Calculated properties

| compound | case | theory | remark | result |
|---|---|---|---|---|
| gaseous GaMe2F⁺ | doublet, cation of: fluorodimethylgallium | ωB97X-D3(BJ) | - | Hirshfeld charge q(Ga) 0.80 e; minimum Hirshfeld partial charge on any one CH3 ligand 0.12 e; most positive net charge on a single CH3 ligand from Hirshfeld population analysis 0.31 e; Hirshfeld charge q(F) -0.23 e; Hirshfeld N_α − N_β for the Ga atom 0.14; lowest spin population on any one methyl ligand from Hirshfeld analysis 0.14 |
| gaseous Ga(SiMe3)Cl2⁺ | doublet, cation of: dichloro(trimethylsilyl)gallium | ωB97X-D3(BJ) | - | Hirshfeld charge q(Ga) 0.55 e; Hirshfeld charge on the trimethylsilyl ligand 0.59 e; per-atom Cl Hirshfeld charge -0.07 e; Hirshfeld N_α − N_β for the Ga atom 0.31; Hirshfeld spin population on the trimethylsilyl ligand 0.45; Hirshfeld atomic spin population of each Cl 0.12 |
| gaseous GaEtCl2 | name: dichloro(ethyl)gallium | ωB97X-D3(BJ) | - | Hirshfeld charge q(Ga) 0.52 e; Hirshfeld partial charge on the ethyl (Et) ligand -0.08 e; per-atom Cl Hirshfeld charge -0.22 e |
| gaseous GaMe2(OEt)⁻ | doublet, anion of: ethoxodimethylgallium | ωB97X-D3(BJ) | the ion is at best metastable | Hirshfeld charge q(Ga) 0.11 e; minimum Hirshfeld partial charge on any one CH3 ligand -0.33 e; most positive net charge on a single CH3 ligand from Hirshfeld population analysis -0.32 e; Hirshfeld group charge q(OEt) -0.46 e; Hirshfeld N_α − N_β for the Ga atom 0.72; lowest spin population on any one methyl ligand from Hirshfeld analysis 0.10 |